First-principles data

When NbTi3C2 in R-3m (element: C) is calculated with DFT-r2SCAN, the mean screening shift of the C 1s core level is -1.22 eV.